{"formula": "C10H15AuClOP", "sg": "P-1", "xc": "r2SCAN+rVV10", "avg. Bader vol. (Au) [Å^3]": 29.5, "avg. Bader vol. (H) [Å^3]": 6.4, "avg. Bader vol. (C) [Å^3]": 10.6, "avg. Bader vol. (P) [Å^3]": 8.3, "avg. Bader vol. (O) [Å^3]": 17.1, "avg. Bader vol. (Cl) [Å^3]": 29.3}
{"formula": "TiHf2S6", "sg": "C2/m", "xc": "r2SCAN+rVV10", "avg. Bader vol. (Hf) [Å^3]": 11.9, "avg. Bader vol. (Ti) [Å^3]": 8.9, "avg. Bader vol. (S) [Å^3]": 26.7}
{"formula": "CaRh4Ga6", "sg": "P-6m2", "xc": "r²SCAN", "avg. Bader vol. (Ca) [Å^3]": 13.3, "avg. Bader vol. (Rh) [Å^3]": 19.9, "avg. Bader vol. (Ga) [Å^3]": 14.3}
{"formula": "AlCsSiO4", "sg": "Pna21", "xc": "r²SCAN", "avg. Bader vol. (Cs) [Å^3]": 35.8, "avg. Bader vol. (Al) [Å^3]": 3.4, "avg. Bader vol. (Si) [Å^3]": 2.7, "avg. Bader vol. (O) [Å^3]": 17.9}
{"formula": "In7AgSr2", "sg": "P-4m2", "xc": "r²SCAN", "avg. Bader vol. (Sr) [Å^3]": 22.3, "avg. Bader vol. (Ag) [Å^3]": 26.4, "avg. Bader vol. (In) [Å^3]": 29.7}
{"formula": "NpPb2Tl3S6", "sg": "C2/m", "xc": "r2SCAN+rVV10", "avg. Bader vol. (Tl) [Å^3]": 30.0, "avg. Bader vol. (Pb) [Å^3]": 24.4, "avg. Bader vol. (Np) [Å^3]": 18.4, "avg. Bader vol. (S) [Å^3]": 27.9}
{"formula": "MoV2Hf", "sg": "Immm", "xc": "r²SCAN", "avg. Bader vol. (Hf) [Å^3]": 15.7, "avg. Bader vol. (V) [Å^3]": 14.3, "avg. Bader vol. (Mo) [Å^3]": 21.3}
{"formula": "LaK3Si2O7", "sg": "P63/mmc", "xc": "r²SCAN", "avg. Bader vol. (K) [Å^3]": 20.2, "avg. Bader vol. (La) [Å^3]": 18.2, "avg. Bader vol. (Si) [Å^3]": 2.8, "avg. Bader vol. (O) [Å^3]": 18.0}
{"formula": "CuTiHf", "sg": "I4mm", "xc": "r²SCAN", "avg. Bader vol. (Hf) [Å^3]": 19.4, "avg. Bader vol. (Ti) [Å^3]": 12.6, "avg. Bader vol. (Cu) [Å^3]": 18.5}
{"formula": "Cd4Pt2Ba", "sg": "P42/mnm", "xc": "r²SCAN", "avg. Bader vol. (Ba) [Å^3]": 25.8, "avg. Bader vol. (Pt) [Å^3]": 26.6, "avg. Bader vol. (Cd) [Å^3]": 19.9}
{"formula": "Al2Pb3F12", "sg": "P21/c", "xc": "r²SCAN", "avg. Bader vol. (Pb) [Å^3]": 20.8, "avg. Bader vol. (Al) [Å^3]": 3.0, "avg. Bader vol. (F) [Å^3]": 13.3}
{"formula": "GaBiO3", "sg": "P21/c", "xc": "r²SCAN", "avg. Bader vol. (Bi) [Å^3]": 20.3, "avg. Bader vol. (Ga) [Å^3]": 8.1, "avg. Bader vol. (O) [Å^3]": 14.3}
{"formula": "Ru6V5Si", "sg": "P2/m", "xc": "r²SCAN", "avg. Bader vol. (V) [Å^3]": 9.3, "avg. Bader vol. (Ru) [Å^3]": 16.9, "avg. Bader vol. (Si) [Å^3]": 11.0}
{"formula": "ZnNiHf", "sg": "P-62m", "xc": "r²SCAN", "avg. Bader vol. (Hf) [Å^3]": 14.0, "avg. Bader vol. (Ni) [Å^3]": 16.3, "avg. Bader vol. (Zn) [Å^3]": 14.8}
{"formula": "FeNi3Pd12", "sg": "P4/mmm", "xc": "r²SCAN", "avg. Bader vol. (Fe) [Å^3]": 10.6, "avg. Bader vol. (Ni) [Å^3]": 11.2, "avg. Bader vol. (Pd) [Å^3]": 15.1}
{"formula": "AuAg2Sr8", "sg": "C2/m", "xc": "r²SCAN", "avg. Bader vol. (Sr) [Å^3]": 35.9, "avg. Bader vol. (Ag) [Å^3]": 67.2, "avg. Bader vol. (Au) [Å^3]": 70.1}
{"formula": "CsHSO4", "sg": "P21/m", "xc": "r²SCAN", "avg. Bader vol. (Cs) [Å^3]": 36.0, "avg. Bader vol. (H) [Å^3]": 1.1, "avg. Bader vol. (S) [Å^3]": 3.7, "avg. Bader vol. (O) [Å^3]": 17.7}
{"formula": "Y3SiS2", "sg": "Immm", "xc": "r²SCAN", "avg. Bader vol. (Y) [Å^3]": 15.5, "avg. Bader vol. (Si) [Å^3]": 32.9, "avg. Bader vol. (S) [Å^3]": 28.1}
{"formula": "CuAsTe", "sg": "C2/m", "xc": "r²SCAN", "avg. Bader vol. (Cu) [Å^3]": 14.1, "avg. Bader vol. (As) [Å^3]": 26.5, "avg. Bader vol. (Te) [Å^3]": 32.5}
{"formula": "PdMn3S6", "sg": "R-3", "xc": "r²SCAN", "avg. Bader vol. (Mn) [Å^3]": 9.4, "avg. Bader vol. (Pd) [Å^3]": 15.8, "avg. Bader vol. (S) [Å^3]": 22.6}
{"formula": "Mo2TeSe3", "sg": "P3m1", "xc": "r2SCAN+rVV10", "avg. Bader vol. (Mo) [Å^3]": 14.4, "avg. Bader vol. (Te) [Å^3]": 28.0, "avg. Bader vol. (Se) [Å^3]": 24.7}
{"formula": "Zn2Pt2YSr", "sg": "P-3m1", "xc": "r²SCAN", "avg. Bader vol. (Sr) [Å^3]": 19.8, "avg. Bader vol. (Y) [Å^3]": 14.7, "avg. Bader vol. (Pt) [Å^3]": 30.5, "avg. Bader vol. (Zn) [Å^3]": 17.7}
{"formula": "Ni3Cs2Se4", "sg": "Fmmm", "xc": "r2SCAN+rVV10", "avg. Bader vol. (Cs) [Å^3]": 35.6, "avg. Bader vol. (Ni) [Å^3]": 14.8, "avg. Bader vol. (Se) [Å^3]": 29.6}
{"formula": "Sc5Ga2", "sg": "Ibam", "xc": "r²SCAN", "avg. Bader vol. (Sc) [Å^3]": 15.6, "avg. Bader vol. (Ga) [Å^3]": 36.1}